Q: What does r2SCAN+rVV10 with HSE06 band edges give for tetragonal CdGeAs2(100) on top of cubic Si(110)?
A: The valence band offset ΔEv (positive if lower in Si) is 0.22 eV and the conduction band offset ΔEc (positive if lower in Si) is -0.44 eV.

Q: What does r2SCAN+rVV10 give for hexagonal Tm(10-11) covered by hexagonal Pd2Si(10-10)?
A: The work per unit area to separate the interface into two free surfaces is 3.81 J/m², the smallest cross-interface atomic separation is 2.69 Å and the work function of Pd2Si minus that of Tm is 1.39 eV.

Task: estimate the a dielectric-dependent hybrid + SOC result for β-AlGaO3/β-Al1.25Ga0.75O3 on β-Al0.25Ga1.75O3(−201) (remark: this method failed a lab check: barrier for holes).
Answer: valence band offset ΔEv (positive if lower in β-Al1.25Ga0.75O3) 0.108 eV

Task: estimate the r2SCAN+rVV10 result for 1L MoSSe (Se side down) in contact with TiTe2.
Answer: energy per unit area to separate the interface into unrelaxed slabs 0.277 J/m², interfacial spacing 3.627 Å, work function Φ of the contact 5.028 eV and vacuum level shift on adding the 2D layer 0.660 eV

Task: estimate the r2SCAN+rVV10 result for Pm-3m SrZrO3(110) on Pnma Sb2Se3(100).
Answer: work per unit area to separate the interface into two free surfaces 0.51 J/m², smallest cross-interface atomic separation 3.01 Å and interfacial dipole energy 0.33 eV

Q: What does r2SCAN+rVV10 give for Fm-3m Pt(100) on P42/mnm V8N(100)?
A: The work per unit area to separate the interface into two free surfaces is 6.49 J/m², the smallest cross-interface atomic separation is 2.37 Å and the work function of Pt minus that of V8N is 0.98 eV.

Q: What does r2SCAN with HSE06 band edges give for the Ni2Ga3/4H-SiC(0001) interface (remark: this method failed its lab check)?
A: The n-type Schottky barrier is 1.24 eV and the p-type Schottky barrier is 1.90 eV.

Q: What does r2SCAN+rVV10 give for tetragonal Ga2AsP(100) [zincblende (110)] covered by cubic ZnS(110), fit 3?
A: The reversible work per unit area to separate the interface into two free surfaces is 0.62 J/m², the min. cross-interface atomic distance is 2.20 Å and the dipole at the interface is -0.11 eV.

Q: What does r2SCAN+rVV10 with HSE06 band edges give for tetragonal AlInP2(112) [zincblende (110)] contacted by cubic CoSi2(111) (remark: this method failed a lab check: a barrier's change between two metals on one substrate)?
A: The n-type Schottky barrier is 0.71 eV and the p-type Schottky barrier is 1.48 eV.

Q: What does r2SCAN+rVV10 with HSE06 band edges give for monoclinic ScAl3N4(010) [wurtzite (11-20)] contacted by trigonal Co2AlSi2(01-11) (remark: this method failed a lab check: a barrier's change between two metals on one substrate)?
A: The n-type Schottky barrier is 2.11 eV and the p-type Schottky barrier is 2.93 eV.

Task: estimate the HSE06 + SOC result for the interface of GaSb with AlSb0.625As0.375 (substrate: GaSb(110)).
Answer: conduction band offset ΔEc (positive if lower in GaSb) 0.266 eV, valence band offset ΔEv (positive if lower in AlSb0.625As0.375) 0.587 eV, calculated Eg(GaSb) 0.593 eV and calculated Eg(AlAs0.375Sb0.625) 1.447 eV

Task: estimate the r2SCAN+rVV10 result for tetragonal Cu2ZnGeSe4(001) covered by hexagonal CuAlO2(10-10).
Answer: work per unit area to separate the interface into two free surfaces 0.44 J/m², smallest cross-interface atomic separation 2.17 Å and interfacial dipole energy -0.72 eV

Q: What does r2SCAN+rVV10 give for I-42d AgInSe2(110) on P-4m2 AlInAs2(112) [zincblende (110)], fit 2 (remark: not checked against measurements)?
A: The valence band offset ΔEv (positive if lower in AlInAs2) is -0.24 eV and the conduction band offset ΔEc (positive if lower in AlInAs2) is -1.03 eV.

Task: estimate the r2SCAN with HSE06 band edges result for MnPt3 on O-terminated diamond(001) (remark: this method failed its lab check).
Answer: n-type Schottky barrier 1.74 eV and p-type Schottky barrier 3.55 eV

Q: What does r2SCAN+rVV10 with HSE06 band edges give for P63/mmc GaSe(0001) on P31c Si3N4(10-10)?
A: The valence band offset ΔEv (positive if lower in Si3N4) is 0.21 eV and the conduction band offset ΔEc (positive if lower in Si3N4) is -4.14 eV.

Q: What does r²SCAN give for Ti3Pd5 on Si(001)?
A: The interfacial energy per unit area (γ_int) is -0.10 J/m².

Task: estimate the r2SCAN+rVV10 with HSE06 band edges result for α-AlAsO4(01-12) on top of cubic OsSi(100).
Answer: valence band offset ΔEv (positive if lower in OsSi) -3.78 eV and conduction band offset ΔEc (positive if lower in OsSi) 1.66 eV

Q: What does r2SCAN+rVV10 give for hexagonal In2Se3(10-10) covered by rhombohedral BaTiO3(11-20)?
A: The work per unit area to separate the interface into two free surfaces is 0.67 J/m², the smallest cross-interface atomic separation is 2.10 Å and the interfacial dipole energy is -1.33 eV.

Q: What does r2SCAN+rVV10 with HSE06 band edges give for cubic La2Hf2O7(110) contacted by hexagonal Cd(0001) (remark: this method failed a lab check: a barrier's change between two metals on one substrate)?
A: The n-type Schottky barrier is 2.06 eV and the p-type Schottky barrier is 3.84 eV.

Q: What does r²SCAN give for Ge with an a-BeO overlayer (remark: a learned potential made the glass; this method failed its lab check)?
A: The density of the insulating layer is 2.383 g/cm3 and the optical permittivity of the dielectric is 2.650.

Q: What does r²SCAN give for the NbSi2/ZnTe(001) interface?
A: The interfacial energy per unit area (γ_int) is 1.37 J/m².

Q: What does r2SCAN+rVV10 give for orthorhombic BaTiO3(100) covered by cubic ScPtSb(100)?
A: The work per unit area to separate the interface into two free surfaces is 1.08 J/m², the smallest cross-interface atomic separation is 1.99 Å and the interfacial dipole energy is 0.23 eV.

Q: What does HSE06 give for F-43m ZnTe(110) on F-43m InAs(110) (remark: this method missed its lab check)?
A: The conduction band offset ΔEc (positive if lower in InAs) is 1.64 eV.

Q: What does dielectric-dependent PBE0 give for 4H-SiC with an a-Si0.5Ti0.5O1.22N0.52 overlayer (remark: a learned potential made the glass)?
A: The calculated band gap of the dielectric is 4.574 eV.